First-principles data

Calculations on a neutral Ga-on-Sb antisite in zinc-blende GaSb (F-43m) (32-atom cell) with PBEsol yield a computed gap between filled and empty levels of 0.000 eV.

Calculations on the neutral v(Ge) defect in monoclinic SnGeSeTe (Pm) (32 atoms per supercell) with HSE06 yield a computed gap between filled and empty levels of 0.000 eV.

Calculations on the Nb(Mo) defect in rhombohedral Mo3S4 (R-3) (1/12 substitution) with HSE06 yield a computed gap between filled and empty levels of 0.000 eV.

Calculations on Al substituting for Ga (12-fold site) in UIrGa5 (P4/mmm) (1 in 20) with r2SCAN yield a computed gap between filled and empty levels of 0.000 eV.

With LDA, we obtain for Ag substituting for Ti in 1T-TiS2 (P-3m1) (1 in 9) a computed gap between filled and empty levels of 0.000 eV.

Calculations on monoclinic lithium titanium pyrophosphate (P2_1) with HSE06 yield a computed gap between filled and empty levels of 3.178 eV and a largest spin moment on one atom of 0.771 μB.

With LDA, we obtain for the Sb(Ru) defect in TiSi2-type Al2Ru (1/8 substitution) a computed gap between filled and empty levels of 0.000 eV.

With HSE06, we obtain for In6NAs5 (Cm) a computed gap between filled and empty levels of 0.029 eV.

Calculations on the neutral v(Bi) defect in trigonal Bi2Mn2Ca (P-3m1) (30 atoms per supercell) with PBEsol (remark: doubtful: the moment doesn't fit the electron count, so bands are partly filled on this k-mesh) yield a computed gap between filled and empty levels of 0.000 eV.

Calculations on the B(Ge) defect in argutite (germanium dioxide) (12.5% B substitution) with r2SCAN0 yield a computed gap between filled and empty levels of 2.785 eV, a net spin moment of the cell of 1 μB and a largest spin moment on one atom of 0.807 μB.

Calculations on the neutral Au(La) defect in cubic SnAuLaCa (F-43m) (32 atoms per supercell) with PBEsol yield a computed gap between filled and empty levels of 0.000 eV.

Calculations on monoclinic Nb6CS7 (Pm) (large pair separation) with PBEsol yield a computed gap between filled and empty levels of 0.000 eV.

Calculations on triclinic In7As2Sb5 (P1) with r2SCAN+D4 yield a computed gap between filled and empty levels of 0.000 eV.

Calculations on Si substituting for As (site 1 of 2) in Zn2Sn2NAs3 (C2) (1 in 12) with HSE06 yield a computed gap between filled and empty levels of 0.076 eV, a net spin moment of the cell of 1 μB and a largest spin moment on one atom of 0.263 μB.

Calculations on the neutral v(I) defect (site 1 of 3) in monoclinic CoRb2I4 (P2_1/m) (28 atoms per supercell) with HSE06 yield a computed gap between filled and empty levels of 1.447 eV, a net spin moment of the cell of 11 μB and a largest spin moment on one atom of 2.545 μB.

With HSE06, we obtain for the Ge(Al) defect (next to 1 As and 3 P) in rhombohedral Al2Ga5P4As3 (R3m) (1/6 substitution) a computed gap between filled and empty levels of 0.000 eV.

Calculations on the neutral v(Hf) defect (site 2 of 2) in trigonal PtHf3Se8 (P-3m1) (36 atoms per supercell) with HSE06+D3(BJ) yield a computed gap between filled and empty levels of 0.000 eV.

With r2SCAN0, we obtain for the Sb(Te) defect in trigonal Bi2STeCl2 (P3m1) (25% Sb substitution) a computed gap between filled and empty levels of 0.000 eV.

With N12, we obtain for the Zr(V) defect in indium vanadate-V (1/4 substitution) a computed gap between filled and empty levels of 0.532 eV.

With HSE12s, we obtain for the Pb(Tl) defect in cubic TlNaRb2F6 (Fm-3m) (1/4 substitution) a computed gap between filled and empty levels of 1.516 eV, a net spin moment of the cell of 1 μB and a largest spin moment on one atom of 0.266 μB.

Calculations on the neutral v(Si) defect (site 6 of 6) in triclinic Sn2Ge2Si3 (P1) (28 atoms per supercell) with BLYP yield a computed gap between filled and empty levels of 0.000 eV.

Calculations on Cu3PSSe3 (Cm) with PBEsol yield a computed gap between filled and empty levels of 0.108 eV.

Calculations on Ga substituting for Sn in a sheet of InSnTe (1 in 8) with PBEsol (remark: doubtful: the moment doesn't fit the electron count, so bands are partly filled on this k-mesh) yield a computed gap between filled and empty levels of 0.000 eV and a computed widest gap near the Fermi level of 0.205 eV.

Calculations on the Fe(Si) defect in reidite (zirconium silicate) (I4_1/a) (1/8 substitution) with HSE06 yield a computed gap between filled and empty levels of 2.153 eV, a net spin moment of the cell of 4 μB and a largest spin moment on one atom of 3.209 μB.

Calculations on monoclinic SnZrS2Se2 (C2/m) with LDA yield a computed gap between filled and empty levels of 0.000 eV.

With PBEsol, we obtain for vanadium at the Hg position (site 5 of 7) in triclinic Hg7Se2Te5 (P1) (1/14 substitution) (remark: doubtful: the moment doesn't fit the electron count, so bands are partly filled on this k-mesh) a computed gap between filled and empty levels of 0.000 eV.

Calculations on a neutral As-on-Ga antisite (next to 4 As) in InGa5P3As3 (Pmm2) (24-atom cell) with SOGGA yield a computed gap between filled and empty levels of 0.000 eV.

With r2SCAN0, we obtain for the Au(Bi) defect (6-fold site) in pilsenite (Bi4Te3) (1/16 substitution) (remark: doubtful) a computed gap between filled and empty levels of 0.000 eV.

With r2SCAN, we obtain for monoclinic GaIn7As7Sb (Cm) a computed gap between filled and empty levels of 0.068 eV.

Calculations on the neutral v(Ga) defect (site 1 of 7) in monoclinic AlGa7N5P3 (Pm) (32 atoms per supercell) with HSE06 (remark: doubtful: the moment doesn't fit the electron count, so bands are partly filled on this k-mesh) yield a computed gap between filled and empty levels of 0.000 eV, a net spin moment of the cell of 0.750 μB and a largest spin moment on one atom of 0.404 μB.

Calculations on rhombohedral Sc3BPb (R-3m) with HSE06 yield a computed gap between filled and empty levels of 0.000 eV.

With r2SCAN+D3(BJ), we obtain for the neutral F(i) defect in clinopyroxene InNaGe2O6 (40 atoms per supercell) a computed gap between filled and empty levels of 1.450 eV.